First-principles data

Compound, Case, Theory, Remark, Transition level above valence band of monoclinic HfO2 (+1/-1) [eV]
near-interface V_O–H defect in the m-HfO2(001)/a-SiO2 stack, d = 5.9 Å from interface 1 into m-HfO2, HISS, one site in one model; includes a wider rearrangement of the stack; its depth differs with its charge; the same calculation in HSE06 missed its lab check, 5.89